Relaxed structures from a DFT study of Au on Si's site next to interstitial vanadium (V, which isn't a vacancy) in Si (Fd-3m)

They can include metastable forms and reference structures, such as a clean host or a free molecule. Learned potentials proposed many of the starting structures, and made any amorphous part.

A periodic cell (AuSi255V, net moment 4 μB), relaxed in r2SCAN:
257
Lattice="-10.8885 10.8885 10.8885 10.8885 -10.8885 10.8885 10.8885 10.8885 -10.8885" pbc="T T T"
Si 6.813 9.52 -6.808
Si 12.245 9.523 -6.806
Si 5.445 5.445 -5.446
Si 10.885 5.448 -5.443
Si 8.17 8.163 -5.446
Si 5.456 10.877 -5.448
Si 5.442 16.331 -5.443
Si 9.528 4.083 -4.082
Si 14.969 4.087 -4.079
Si 6.807 6.804 -4.085
Si 12.25 6.805 -4.082
Si 9.529 9.525 -4.085
Si 6.807 12.249 -4.088
Si 4.093 14.965 -4.074
Si 10.887 2.726 -2.714
Si 16.331 2.725 -2.717
Si 8.167 5.446 -2.722
Si 13.607 5.446 -2.714
Si 5.443 8.167 -2.731
Si 10.888 8.166 -2.722
Si 2.725 10.88 -2.719
Si 8.166 10.89 -2.731
Si 5.453 13.608 -2.719
Si 2.768 16.326 -2.677
Si 9.524 1.368 -1.354
Si 14.97 1.363 -1.357
Si 6.81 4.073 -1.371
Si 4.04 6.818 -1.404
Si 9.538 6.795 -1.356
Si 14.965 6.809 -1.354
Si 6.797 9.536 -1.366
Si 4.081 12.252 -1.363
Si 1.369 14.964 -1.353
Si 12.245 4.088 -1.35
Si 5.361 5.413 -0.082
Si 5.445 0 0.001
Si 10.887 0.009 0.006
Si 2.713 2.715 -0.005
Si 8.168 2.733 0.017
Si 13.607 2.726 0.008
Si 19.053 2.719 -0.005
Si 10.886 5.447 0.023
Si 16.324 5.445 0.006
Si 2.713 8.166 0
Si 8.164 8.169 -0.028
Si 13.601 8.165 0.016
Si -0.004 10.87 0.018
Si 5.44 10.893 -0.004
Si 2.725 13.608 0.009
Si 0.003 16.33 -0.001
Si 6.717 6.717 1.272
Si 9.617 9.617 1.272
Si 4.082 -1.36 1.362
Si 9.527 -1.357 1.362
Si 14.971 -1.359 1.358
Si 1.355 1.356 1.359
Si 6.804 1.361 1.363
Si 12.24 1.375 1.372
Si 17.692 1.362 1.358
Si 4.069 4.07 1.364
Si 9.512 4.11 1.39
Si 14.958 4.093 1.372
Si 1.358 6.804 1.363
Si 12.223 6.821 1.389
Si -1.365 9.517 1.372
Si 4.08 9.534 1.354
Si 1.358 12.247 1.363
Si 6.799 12.253 1.354
Si -1.361 14.972 1.359
Si 4.086 14.975 1.363
Si 1.361 17.694 1.359
Si 5.445 -2.719 2.724
Si 10.889 -2.719 2.72
Si 2.714 -0.006 2.722
Si 8.168 0.004 2.725
Si 13.61 0.005 2.72
Si 19.055 0 2.719
Si -0.001 2.722 2.72
Si 5.433 2.709 2.725
Si 10.887 2.744 2.744
Si 16.328 2.723 2.72
Si 2.721 5.445 2.721
Si 13.589 5.446 2.743
Si 8.087 5.464 2.708
Si -0.003 8.162 2.727
Si 5.426 8.165 2.715
V 8.145 8.189 2.657
Si 10.869 8.245 2.707
Si -2.725 10.888 2.724
Si 2.715 10.887 2.722
Si 8.168 10.907 2.715
Si -0.003 13.611 2.723
Si 5.446 13.618 2.722
Si -2.72 16.335 2.72
Si 2.722 16.335 2.723
Si -0.002 19.053 2.72
Si 4.083 -4.082 4.084
Si 9.526 -4.079 4.082
Si 14.972 -4.082 4.081
Si 6.806 -1.357 4.083
Si 12.249 -1.357 4.081
Si 14.99 1.343 4.083
Si -1.362 1.361 4.081
Si 4.072 1.352 4.081
Si 9.527 1.366 4.088
Si 1.36 4.084 4.083
Si 6.791 4.076 4.071
Si 12.279 4.055 4.125
Si 17.69 4.084 4.081
Si -1.365 6.807 4.082
Si 4.09 6.794 4.09
Si 14.967 6.805 4.088
Si 1.358 9.527 4.086
Si -1.362 12.25 4.084
Si 4.055 12.278 4.071
Si -4.079 14.976 4.082
Si 1.353 14.98 4.081
Si -1.361 17.694 4.081
Au 9.671 6.661 4.159
Si 6.748 9.585 4.154
Si 5.442 -5.442 5.447
Si 2.722 -2.721 5.445
Si 8.165 -2.719 5.445
Si 13.608 -2.721 5.44
Si -0.001 0 5.442
Si 5.446 0.004 5.444
Si 10.89 0.002 5.446
Si -2.723 2.724 5.44
Si 2.721 2.721 5.442
Si 8.177 2.737 5.446
Si 5.445 5.43 5.445
Si 0 5.453 5.437
Si -2.725 8.168 5.446
Si 2.723 8.165 5.44
Si 8.159 8.172 5.426
Si 13.596 8.156 5.446
Si -0.002 10.89 5.447
Si -2.723 13.611 5.445
Si 2.706 13.627 5.45
Si 13.641 2.692 5.454
Si 5.386 10.947 5.473
Si 10.977 5.356 5.577
Si 9.525 -6.805 6.804
Si 14.97 -6.804 6.802
Si 6.803 -4.081 6.807
Si 12.234 -4.08 6.79
Si 4.087 -1.36 6.802
Si 9.526 -1.358 6.805
Si 14.973 -1.362 6.8
Si 1.36 1.363 6.802
Si 6.811 1.369 6.798
Si 12.256 1.351 6.814
Si -1.365 4.099 6.79
Si 4.08 4.08 6.808
Si -4.086 6.807 6.805
Si 1.361 6.808 6.804
Si 6.826 6.789 6.78
Si -1.363 9.53 6.807
Si 4.077 9.519 6.813
Si 9.544 9.506 6.779
Si -4.084 12.246 6.802
Si 1.358 12.252 6.809
Si 6.814 12.256 6.813
Si 9.562 4.029 6.854
Si 12.304 6.771 6.854
Si 13.584 -5.447 8.14
Si 0.003 2.749 8.14
Si 8.163 -5.445 8.167
Si 5.44 -2.721 8.17
Si 10.884 -2.722 8.165
Si 2.728 0.003 8.16
Si 8.165 0.002 8.166
Si 5.448 2.723 8.165
Si 10.895 2.677 8.211
Si -2.722 5.449 8.165
Si 2.723 5.447 8.164
Si 8.184 5.43 8.158
Si 10.903 8.148 8.158
Si -5.446 8.168 8.166
Si 0 8.17 8.167
Si 5.46 8.158 8.154
Si -8.167 10.885 8.165
Si -2.723 10.893 8.17
Si 2.719 10.891 8.172
Si 8.175 10.872 8.153
Si -5.447 13.605 8.161
Si 6.802 -6.801 9.532
Si 12.243 -6.805 9.525
Si 9.525 -4.083 9.527
Si 1.371 -1.365 9.517
Si 6.804 -1.36 9.526
Si 12.245 -1.363 9.53
Si -1.373 1.405 9.484
Si 4.087 1.362 9.526
Si -4.081 4.088 9.53
Si 1.361 4.089 9.525
Si 6.81 4.086 9.523
Si -1.361 6.808 9.527
Si 4.089 6.806 9.521
Si 9.532 6.801 9.523
Si -4.084 9.529 9.526
Si 1.357 9.531 9.532
Si 6.812 9.521 9.52
Si 12.247 9.522 9.523
Si -6.806 12.246 9.527
Si 9.527 12.243 9.52
Si 9.527 1.333 9.555
Si -6.777 6.806 9.555
Si 0.032 0.083 10.806
Si 10.886 -5.444 10.888
Si 8.163 -2.723 10.889
Si 5.445 0 10.889
Si -2.721 2.731 10.888
Si 2.729 2.731 10.883
Si 8.166 2.72 10.889
Si -5.426 5.448 10.907
Si 0 5.447 10.888
Si 5.449 5.446 10.884
Si -8.164 8.167 10.889
Si -2.721 8.17 10.889
Si 2.725 8.168 10.884
Si 8.171 8.162 10.884
Si 5.447 10.886 10.883
Si 10.887 10.884 10.884
Si 9.526 -6.807 12.247
Si 4.088 4.089 12.248
Si 1.363 6.807 12.247
Si 6.807 6.807 12.246
Si 9.526 9.526 12.246
Si 6.801 -4.082 12.25
Si 4.083 -1.359 12.251
Si 1.375 1.375 12.252
Si 6.805 1.362 12.25
Si -1.359 4.087 12.252
Si -4.072 6.809 12.26
Si 8.163 -5.445 13.608
Si 5.44 -2.724 13.614
Si 2.736 0.011 13.613
Si 0 2.724 13.61
Si 5.45 2.73 13.61
Si -2.718 5.447 13.616
Si 2.722 5.445 13.609
Si 5.445 8.167 13.608
Si 6.802 -1.361 14.972
Si 1.368 -1.347 14.959
Si -1.349 1.354 14.978
Si 4.093 1.372 14.97
Si -4.082 4.086 14.974
Si 1.361 4.084 14.971
Si 0.015 -0.001 16.333
Si 5.441 -0.002 16.332
Si -2.721 2.721 16.328
Si 2.723 2.723 16.33
Si -0.008 5.444 16.325
Si 4.075 -1.366 17.687
Si 1.365 1.364 17.696
Si -0.003 2.721 19.053

A periodic cell (AuSi255V, net moment 4 μB), relaxed in HSE06:
257
Lattice="-10.8781 10.8781 10.8781 10.8781 -10.8781 10.8781 10.8781 10.8781 -10.8781" pbc="T T T"
Si 6.806 9.51 -6.801
Si 12.233 9.512 -6.799
Si 5.439 5.439 -5.441
Si 10.875 5.442 -5.437
Si 8.163 8.154 -5.441
Si 5.451 10.865 -5.442
Si 5.437 16.315 -5.437
Si 9.52 4.077 -4.077
Si 14.955 4.082 -4.074
Si 6.801 6.796 -4.081
Si 12.239 6.797 -4.077
Si 9.52 9.515 -4.081
Si 6.8 12.236 -4.084
Si 4.088 14.95 -4.07
Si 10.877 2.722 -2.71
Si 16.316 2.722 -2.712
Si 8.159 5.439 -2.72
Si 13.594 5.44 -2.71
Si 5.438 8.157 -2.728
Si 10.878 8.158 -2.72
Si 2.722 10.869 -2.716
Si 8.16 10.879 -2.728
Si 5.448 13.594 -2.716
Si 2.769 16.31 -2.67
Si 9.514 1.364 -1.353
Si 14.956 1.361 -1.354
Si 6.803 4.066 -1.37
Si 4.032 6.81 -1.406
Si 9.531 6.786 -1.356
Si 1.355 9.516 -1.356
Si 6.791 9.526 -1.365
Si 4.077 12.24 -1.362
Si 1.368 14.949 -1.351
Si 12.233 4.084 -1.346
Si 5.349 5.401 -0.089
Si 5.44 -0.002 0.001
Si 10.877 0.008 0.008
Si 2.709 2.71 -0.005
Si 8.161 2.727 0.016
Si 13.594 2.722 0.009
Si 19.035 2.715 -0.003
Si 10.876 5.441 0.026
Si 16.308 5.439 0.008
Si 2.711 8.156 0
Si 8.158 8.158 -0.03
Si 13.59 8.155 0.016
Si -0.003 10.857 0.021
Si 5.435 10.881 -0.003
Si 2.723 13.594 0.01
Si 0.004 16.313 0
Si 6.704 6.702 1.263
Si 9.615 9.613 1.263
Si 4.078 -1.36 1.362
Si 9.518 -1.356 1.361
Si 14.957 -1.358 1.358
Si 1.353 1.353 1.359
Si 6.797 1.358 1.362
Si 12.227 1.375 1.373
Si 17.674 1.36 1.358
Si 4.064 4.063 1.363
Si 9.499 4.106 1.389
Si 14.942 4.089 1.373
Si 1.356 6.796 1.363
Si 12.212 6.817 1.388
Si -1.364 9.506 1.373
Si 4.076 9.524 1.353
Si 1.357 12.234 1.363
Si 6.792 12.241 1.353
Si -1.359 14.956 1.359
Si 4.082 14.96 1.363
Si 1.361 17.676 1.359
Si 5.441 -2.718 2.723
Si 10.88 -2.717 2.718
Si 2.711 -0.008 2.72
Si 8.161 0.003 2.723
Si 13.596 0.005 2.718
Si 19.036 -0.001 2.717
Si -0.001 2.719 2.719
Si 5.426 2.702 2.723
Si 10.875 2.743 2.743
Si 16.312 2.72 2.718
Si 2.718 5.438 2.718
Si 13.574 5.442 2.743
Si 8.072 5.452 2.703
Si -0.002 8.153 2.726
Si 5.42 8.154 2.712
V 8.148 8.169 2.666
Si 10.865 8.244 2.703
Si -2.722 10.876 2.723
Si 2.713 10.876 2.722
Si 8.163 10.897 2.712
Si -0.002 13.597 2.722
Si 5.441 13.604 2.722
Si -2.717 16.318 2.718
Si 2.72 16.319 2.722
Si -0.002 19.034 2.718
Si 4.08 -4.079 4.081
Si 9.518 -4.076 4.079
Si 14.957 -4.079 4.078
Si 6.8 -1.357 4.08
Si 12.238 -1.356 4.078
Si 4.067 1.347 4.078
Si 14.976 1.341 4.08
Si -1.361 1.359 4.078
Si 9.519 1.364 4.084
Si 1.359 4.079 4.08
Si 6.78 4.067 4.066
Si 12.264 4.053 4.125
Si 17.673 4.079 4.078
Si -1.364 6.799 4.079
Si 4.085 6.785 4.088
Si 14.952 6.798 4.084
Si 1.357 9.516 4.083
Si -1.361 12.237 4.081
Si 4.051 12.266 4.069
Si -4.074 14.962 4.079
Si 1.351 14.965 4.079
Si -1.359 17.676 4.078
Au 9.677 6.639 4.151
Si 6.738 9.578 4.156
Si 5.437 -5.438 5.443
Si 2.72 -2.72 5.441
Si 8.158 -2.717 5.441
Si 13.596 -2.719 5.435
Si -0.001 -0.001 5.438
Si 5.442 0.003 5.439
Si 10.88 0.002 5.441
Si -2.72 2.721 5.435
Si 2.72 2.717 5.437
Si 8.17 2.735 5.441
Si 13.628 2.689 5.448
Si 0.001 5.447 5.432
Si 5.441 5.422 5.44
Si 13.582 8.147 5.441
Si -2.722 8.159 5.441
Si 2.721 8.157 5.436
Si 8.155 8.161 5.426
Si -0.002 10.879 5.443
Si -2.72 13.597 5.441
Si 2.703 13.613 5.446
Si 5.377 10.939 5.475
Si 10.971 5.346 5.588
Si 9.516 -6.8 6.799
Si 6.798 -4.078 6.801
Si 12.221 -4.076 6.783
Si 4.084 -1.36 6.795
Si 9.518 -1.357 6.8
Si 14.959 -1.361 6.795
Si 1.359 1.36 6.795
Si 6.805 1.368 6.792
Si 12.244 1.35 6.808
Si -1.363 4.096 6.783
Si 4.077 4.075 6.803
Si -4.082 6.799 6.8
Si 1.36 6.8 6.799
Si 6.82 6.779 6.776
Si -1.361 9.519 6.801
Si 4.073 9.508 6.81
Si 9.537 9.496 6.775
Si -4.08 12.232 6.795
Si 1.357 12.239 6.804
Si 6.809 12.244 6.81
Si 9.553 4.021 6.854
Si 12.296 6.763 6.854
Si 13.569 -5.444 8.131
Si 0.004 2.748 8.131
Si 5.457 8.148 8.147
Si 8.169 10.859 8.147
Si 8.155 -5.441 8.16
Si 5.436 -2.72 8.162
Si 10.874 -2.72 8.158
Si 2.727 0.003 8.152
Si 8.157 0.001 8.159
Si 5.444 2.719 8.158
Si 10.884 2.67 8.208
Si -2.719 5.443 8.158
Si 2.721 5.442 8.158
Si 8.178 5.423 8.153
Si 10.894 8.139 8.153
Si -5.441 8.159 8.159
Si 0.001 8.162 8.16
Si -8.159 10.873 8.158
Si -2.72 10.881 8.162
Si 2.716 10.879 8.166
Si -5.442 13.59 8.152
Si 6.795 -6.795 9.525
Si 12.231 -6.8 9.516
Si 4.075 -4.076 9.525
Si 9.516 -4.08 9.519
Si 1.373 -1.365 9.508
Si 6.799 -1.36 9.517
Si 9.518 1.328 9.55
Si -1.371 1.406 9.472
Si 4.084 1.36 9.518
Si -4.077 4.083 9.522
Si 1.36 4.085 9.516
Si 6.804 4.081 9.516
Si -6.768 6.799 9.55
Si -1.359 6.801 9.519
Si 4.086 6.799 9.513
Si 9.523 6.794 9.516
Si -4.08 9.518 9.517
Si 1.356 9.522 9.525
Si 6.805 9.511 9.512
Si 12.235 9.513 9.516
Si -6.8 12.233 9.518
Si 9.517 12.231 9.513
Si 0.037 0.09 10.789
Si 10.875 -5.441 10.878
Si 8.155 -2.722 10.879
Si 5.44 -0.001 10.879
Si -2.718 2.728 10.879
Si 2.728 2.729 10.874
Si 8.159 2.716 10.88
Si -5.419 5.442 10.899
Si 0.001 5.442 10.878
Si 5.444 5.44 10.875
Si -8.156 8.158 10.88
Si -2.718 8.162 10.879
Si 2.723 8.16 10.875
Si 8.163 8.153 10.875
Si 5.442 10.875 10.874
Si 10.877 10.873 10.875
Si 9.516 -6.802 12.237
Si 6.794 -4.079 12.239
Si 4.081 -1.359 12.24
Si 1.376 1.374 12.241
Si 6.799 1.36 12.24
Si -1.357 4.083 12.241
Si 4.085 4.085 12.238
Si 1.362 6.8 12.237
Si 6.8 6.8 12.236
Si 9.517 9.516 12.236
Si -4.067 6.803 12.251
Si 8.155 -5.441 13.596
Si 5.435 -2.722 13.602
Si 2.737 0.012 13.601
Si 0.001 2.72 13.597
Si 5.447 2.727 13.598
Si -2.714 5.441 13.604
Si 2.72 5.439 13.597
Si 5.439 8.158 13.595
Si 1.371 -1.342 14.944
Si 6.796 -1.361 14.959
Si -1.346 1.353 14.966
Si 4.091 1.371 14.956
Si -4.078 4.082 14.961
Si 1.36 4.079 14.958
Si 0.016 -0.003 16.318
Si 5.436 -0.003 16.317
Si -2.718 2.718 16.314
Si 2.721 2.719 16.315
Si -0.009 5.438 16.31
Si 4.071 -1.367 17.67
Si 1.364 1.362 17.681
Si 4.078 4.079 17.674
Si -0.003 2.717 19.036

A periodic cell (AuSi255V, net moment 2 μB), relaxed in HSE06:
257
Lattice="-10.8781 10.8781 10.8781 10.8781 -10.8781 10.8781 10.8781 10.8781 -10.8781" pbc="T T T"
Si 9.52 9.525 -9.511
Si 10.878 8.157 -8.159
Si 8.161 10.883 -8.153
Si 9.518 6.798 -6.799
Si 14.949 6.797 -6.797
Si 6.802 9.52 -6.796
Si 10.877 5.438 -5.438
Si 8.16 8.158 -5.438
Si 5.443 10.879 -5.438
Si 9.518 4.078 -4.077
Si 6.804 6.795 -4.076
Si 12.235 6.802 -4.082
Si 4.095 9.525 -4.062
Si 9.518 9.523 -4.081
Si 6.799 12.24 -4.076
Si 5.438 2.718 -2.715
Si 10.881 2.72 -2.719
Si 2.723 5.433 -2.713
Si 8.161 5.438 -2.715
Si 13.601 5.446 -2.726
Si 5.448 8.154 -2.71
Si 10.876 8.164 -2.724
Si 2.722 10.883 -2.713
Si 8.158 10.878 -2.717
Si 5.434 13.598 -2.72
Si 4.071 1.361 -1.361
Si 9.508 1.375 -1.353
Si 1.357 4.077 -1.356
Si 6.797 4.079 -1.357
Si 12.235 4.093 -1.368
Si 4.08 6.798 -1.355
Si 9.521 6.807 -1.365
Si 1.361 9.518 -1.36
Si 6.804 9.517 -1.352
Si 4.085 12.236 -1.353
Si 6.796 14.956 -1.359
Si 4.07 17.676 -1.361
Si 13.681 2.756 -0.074
Si 0 0 -0.001
Si 5.427 0.01 0.006
Si 16.325 0.001 0.001
Si 2.716 2.721 0.002
Si 8.155 2.729 0.012
Si -0.002 5.435 0.006
Si 5.439 5.438 0.006
Si 10.873 5.449 -0.004
Si 2.718 8.16 0.001
Si 8.159 8.154 0.005
Si 5.442 10.878 0.005
Si 10.875 10.876 0.002
Si 2.713 13.597 -0.007
Si 8.156 13.597 0.001
Si 5.428 16.312 -0.002
Si 2.715 19.037 0.001
Si 12.329 1.448 1.286
Si 4.074 -1.358 1.362
Si 1.358 1.359 1.36
Si 6.804 1.354 1.365
Si 17.68 1.362 1.362
Si -1.361 4.077 1.364
Si 4.078 4.075 1.363
Si 9.536 4.077 1.354
Si 14.974 4.096 1.366
Si 1.358 6.798 1.36
Si 6.805 6.789 1.368
Si 12.239 6.798 1.36
Si 4.081 9.517 1.361
Si 9.519 9.514 1.362
Si 1.357 12.237 1.356
Si 6.8 12.237 1.364
Si 4.07 14.953 1.359
Si 1.356 17.673 1.357
Si 5.427 -2.714 2.73
Si 16.325 -2.719 2.721
Si 2.717 0.003 2.723
V 10.865 -0.023 2.696
Si 13.623 0.005 2.724
Si -0.001 2.719 2.722
Si 5.439 2.724 2.728
Si 10.908 2.716 2.668
Si 16.321 2.721 2.72
Si -2.721 5.441 2.719
Si 2.717 5.441 2.72
Si 8.158 5.421 2.728
Si 13.6 5.446 2.725
Si -0.003 8.161 2.717
Si 5.438 8.156 2.719
Si 10.875 8.153 2.722
Si -2.719 10.879 2.717
Si 2.718 10.88 2.717
Si 8.16 10.875 2.721
Si -0.001 13.598 2.716
Si 5.438 13.599 2.717
Si -2.717 16.315 2.719
Si 2.715 16.316 2.719
Si 8.156 0.055 2.775
Si 9.508 -4.073 4.095
Si 1.358 -1.36 4.079
Si 6.804 -1.355 4.074
Si -1.359 1.364 4.084
Si 4.077 1.362 4.082
Si 14.958 1.375 4.095
Si -4.079 4.083 4.082
Si 1.359 4.081 4.081
Si 6.743 4.125 4.101
Si 12.238 4.066 4.053
Si -1.361 6.801 4.079
Si 4.049 6.826 4.08
Si 9.515 6.79 4.079
Si -4.078 9.522 4.078
Si 1.348 9.53 4.076
Si 6.799 9.514 4.078
Si 12.236 9.514 4.079
Si -1.36 12.239 4.076
Si 4.079 12.238 4.078
Si 9.518 12.235 4.08
Si -4.066 14.943 4.077
Si 1.356 14.956 4.078
Si 12.329 -1.434 4.168
Au 9.451 1.516 4.235
Si 5.438 -5.435 5.438
Si 10.881 -5.439 5.44
Si 2.716 -2.717 5.441
Si 8.155 -2.708 5.448
Si 10.908 -0.051 5.435
Si -0.001 0.002 5.439
Si 5.439 0.009 5.444
Si -2.721 2.722 5.442
Si 2.717 2.722 5.442
Si 13.582 2.721 5.441
Si -0.003 5.441 5.439
Si 10.865 5.412 5.429
Si 16.312 5.439 5.44
Si 5.393 5.48 5.441
Si -2.722 8.159 5.439
Si 2.699 8.178 5.438
Si 8.157 8.154 5.439
Si 13.591 8.151 5.438
Si -5.44 10.876 5.441
Si -0.006 10.884 5.438
Si 5.441 10.878 5.434
Si 10.877 10.874 5.439
Si -2.714 13.591 5.441
Si 2.72 13.599 5.437
Si -5.415 16.293 5.445
Si 13.681 -2.794 5.476
Si 8.007 2.808 5.528
Si 9.518 -6.797 6.798
Si 6.797 -4.076 6.799
Si 12.234 -4.088 6.813
Si 4.078 -1.357 6.795
Si 9.536 -1.366 6.797
Si 12.238 1.333 6.785
Si 1.359 1.361 6.801
Si 6.743 1.381 6.844
Si -1.359 4.08 6.8
Si 4.07 4.085 6.805
Si 9.484 4.091 6.811
Si 14.95 4.078 6.798
Si -4.082 6.8 6.798
Si 1.355 6.802 6.799
Si 6.793 6.801 6.801
Si 12.226 6.783 6.787
Si -1.363 9.522 6.797
Si 4.08 9.519 6.793
Si 9.517 9.513 6.798
Si -4.081 12.238 6.8
Si 1.359 12.24 6.796
Si 6.812 12.235 6.785
Si -6.798 14.953 6.801
Si 4.081 14.959 6.794
Si 8.158 0.009 8.141
Si 10.865 2.71 8.132
Si 2.726 10.882 8.148
Si 5.464 13.603 8.134
Si 10.877 -8.158 8.157
Si 8.161 -5.434 8.158
Si 5.439 -2.714 8.157
Si 10.873 -2.724 8.169
Si 2.717 0 8.161
Si -0.003 2.719 8.161
Si 5.393 2.722 8.2
Si -2.725 5.437 8.157
Si 2.711 5.442 8.162
Si 13.589 5.436 8.156
Si 8.156 5.46 8.18
Si -5.451 8.156 8.153
Si -0.003 8.165 8.156
Si 5.439 8.163 8.159
Si 10.878 8.152 8.154
Si -2.717 10.881 8.16
Si 8.161 10.877 8.157
Si 9.518 -9.518 9.517
Si 6.804 -6.796 9.515
Si 4.08 -4.074 9.518
Si 9.521 -4.085 9.526
Si 1.358 -1.36 9.518
Si 6.805 -1.352 9.509
Si -1.361 1.359 9.521
Si 4.049 1.36 9.546
Si 9.515 1.359 9.51
Si 1.355 4.079 9.522
Si 6.793 4.081 9.52
Si 12.226 4.067 9.502
Si -1.352 6.792 9.512
Si 4.083 6.795 9.515
Si 9.517 6.812 9.532
Si -4.104 9.537 9.506
Si 1.375 9.514 9.511
Si 6.802 9.518 9.52
Si 12.234 9.515 9.515
Si 4.121 12.23 9.48
Si -2.784 8.115 10.835
Si 8.16 -8.157 10.877
Si 5.448 -5.43 10.874
Si 2.718 -2.718 10.879
Si 8.159 -2.714 10.873
Si 5.438 0 10.876
Si 10.875 0.002 10.873
Si 2.699 2.719 10.898
Si 8.157 2.719 10.874
Si -0.003 5.436 10.885
Si 5.439 5.439 10.883
Si 10.878 5.435 10.871
Si 2.725 8.155 10.874
Si 8.162 8.168 10.888
Si 0.014 10.884 10.851
Si 6.804 -4.072 12.237
Si 4.081 -1.359 12.237
Si 9.519 -1.358 12.234
Si 1.348 1.356 12.25
Si 6.799 1.358 12.234
Si -1.364 4.077 12.242
Si 4.08 4.074 12.239
Si 9.517 4.078 12.233
Si 1.375 6.791 12.234
Si 6.802 6.8 12.238
Si -1.41 9.453 12.173
Si 4.081 9.513 12.232
Si -4.104 6.786 12.257
Si 5.442 -2.715 13.598
Si 2.718 -0.003 13.6
Si -0.006 2.718 13.604
Si 5.441 2.714 13.598
Si -2.717 5.44 13.601
Si 2.726 5.429 13.602
Si 0.014 8.131 13.604
Si 4.121 6.76 14.95
Si 4.085 -4.073 14.956
Si 4.079 1.358 14.958
Si -4.081 4.081 14.958
Si 1.359 4.076 14.96
Si -2.714 2.721 16.311
Si 2.72 2.717 16.319
Si 4.07 -1.361 17.673
Si 1.356 1.358 17.676
Si 2.715 -0.001 19.036
